{"formula": "intermetallic CaMgPd", "sg": "P-62m", "xc": "DFT-r2SCAN", "ρλ product along the least favorable axis [×10⁻¹⁶ Ω m²]": 19.3}
{"formula": "SnTl2IBrCl2", "sg": "I4mm", "xc": "r²SCAN+rVV10", "mh* (ab plane) [mₑ]": 0.14, "hole effective mass along the c axis [mₑ]": 4.9}
{"formula": "BaCu2SnSe4 (barium copper tin selenide)", "sg": "I222", "xc": "r²SCAN+rVV10", "energy above the hull (EAH) [meV per atom]": 46, "cohesive energy [eV/atom]": 3.92, "density ρ [g/cm³]": 5.44, "formation energy E_f calculated with spin–orbit coupling (SOC) [eV/atom]": -0.826, "lab value": "BaCu2SnSe4 (orthorhombic, Ama2): density = 5.501 g/cm³ (calculated from X-ray cell)"}
{"formula": "ZnNi7Fe16O32 (zinc nickel iron oxide)", "sg": "P1", "xc": "r²SCAN+U", "energy above the hull (EAH) [meV per atom]": 3, "density ρ [g/cm³]": 5.33}
{"formula": "Ca3YMn3O3(BO3)4", "sg": "Pm", "xc": "r²SCAN+U", "electron effective mass m* [mₑ]": 4.20}
{"formula": "ordered LaIn0.5Al0.5", "sg": "Imm2", "xc": "DFT-r2SCAN", "volume-normalized absorption cross section of a small nanosphere in water (400–700 nm) [μm²/μm³]": 16, "volume-normalized absorption cross section of a small nanosphere in water (700–1350 nm) [μm²/μm³]": 4.2}
{"formula": "Bi5Sb7 (bismuth antimonide)", "sg": "Cm", "xc": "r²SCAN+rVV10", "ΔHf [eV/atom]": 0.0}
{"formula": "SnTl2SeS", "sg": "P21/m", "xc": "r²SCAN+rVV10 shifted to the HSE06 gap", "index of refraction at 589 nm along a principal axis tilted 15° from a": 3.73, "refractive index at 589 nm for light polarized along b": 4.10, "refractive index at 589 nm at 36° to the c axis": 4.12}
{"formula": "Zr3VSe8 (zirconium vanadium selenide)", "sg": "C2/m", "xc": "r²SCAN+rVV10", "volume [Å³/atom]": 25}
{"formula": "TiAuGa", "sg": "Immm", "xc": "DFT-r2SCAN", "net spin moment [Bohr magnetons per atom]": 0.0}
{"formula": "HfS3 (hafnium sulfide)", "sg": "Cmcm", "xc": "r²SCAN + SOC", "valence-band spin splitting Δv [meV]": 0.00, "k-linear spin-splitting coefficient of the valence band [eV Å]": 0.00, "conduction band spin-splitting energy [meV]": 0.00, "spin-splitting parameter α of the conduction band [eV Å]": 0.00}
{"formula": "SrMgSb2 (strontium magnesium antimonide)", "sg": "Pnma", "xc": "r²SCAN+rVV10", "ΔHf [eV/atom]": -0.9}
{"formula": "PbGaNpO5 (lead gallium neptunium oxide)", "sg": "C2/c", "xc": "DFT-r2SCAN", "ΔHf [eV/atom]": -2.4}
{"formula": "slawsonite (Al2SrSi2O8)", "xc": "DFT-r2SCAN", "ΔHf [eV/atom]": -3.3}
{"formula": "Li3NpV2Se6 (lithium neptunium vanadium selenide)", "sg": "P-1", "xc": "DFT-r2SCAN", "ΔHf [eV/atom]": -1.4}
{"formula": "C13H16N4O5", "sg": "Cc", "xc": "r²SCAN+rVV10", "H–O nearest-neighbor distance [Å]": 0.97, "H–N nearest-neighbor distance [Å]": 1.02, "C–H nearest-neighbor distance [Å]": 1.08, "C–O nearest-neighbor distance [Å]": 1.23, "C–N nearest-neighbor distance [Å]": 1.33}
{"formula": "RbNaMgCl4", "sg": "P21/m", "xc": "r²SCAN+rVV10", "effective electron mass at 5° to the ab-plane normal [mₑ]": 0.42, "electron effective mass along a direction 5° from [100] [mₑ]": 0.43, "electron effective mass along b [mₑ]": 0.44}
{"formula": "intermetallic Y3Zn2Ga9", "sg": "Immm", "xc": "DFT-r2SCAN", "Ga 4p orbital occupancy per atom": 2.3, "occupied Ga 4p band centre relative to EF [eV]": -3.87}
{"formula": "Tl2YBiSe4 (thallium yttrium bismuth selenide)", "sg": "P2/m", "xc": "r²SCAN+rVV10", "electron effective mass along an axis tilted 3 degrees from [101] [mₑ]": 0.15, "electron effective mass along b [mₑ]": 0.20, "electron effective mass along an axis tilted 9 degrees from [10−1] [mₑ]": 0.80}
{"formula": "intermetallic Ba2Pd2Zn15", "sg": "R-3m", "xc": "DFT-r2SCAN", "volume-normalized absorption cross section of a small nanosphere in water (400–700 nm) [μm²/μm³]": 15, "volume-normalized absorption cross section of a small nanosphere in water (700–1350 nm) [μm²/μm³]": 3.3}
{"formula": "PbMgHg2F8 (lead magnesium mercury fluoride)", "sg": "P2/m", "xc": "r²SCAN shifted to the HSE06 gap", "n(0)": 1.71, "clamped-ion dielectric permittivity ε(∞)": 2.92, "589 nm refractive index": 1.74, "long-wavelength birefringence": 0.043, "birefringence value (Δn) at λ = 589 nm": 0.048, "Abbe number Vd": 31}
{"formula": "intermetallic MgIn5Ga", "sg": "P4/mmm", "xc": "DFT-r2SCAN", "real part ε1 of the complex permittivity for 633 nm light": -40, "dielectric loss factor ε″ at 633 nm wavelength": 23}
{"formula": "Na2MnTi2Se6 (sodium manganese titanium selenide)", "sg": "C2/m", "xc": "DFT-r2SCAN", "Mn 3d orbital occupancy per atom": 5.3, "manganese 3d band centre (filled states only, valence band top at zero) [eV]": -3.18, "Ti 3d orbital occupancy per atom": 2.6, "titanium 3d band centre (filled states only, valence band top at zero) [eV]": -3.11, "Se 4p orbital occupancy per atom": 4.8, "selenium 4p band centre (filled states only, valence band top at zero) [eV]": -2.98}
{"formula": "KLi3Np2S6 (potassium lithium neptunium sulfide)", "sg": "C2/m", "xc": "DFT-r2SCAN", "energy above the hull (EAH) [meV per atom]": 75, "cohesive energy [eV/atom]": 4.34, "density ρ [g/cm³]": 4.23, "formation energy E_f calculated with spin–orbit coupling (SOC) [eV/atom]": -1.663}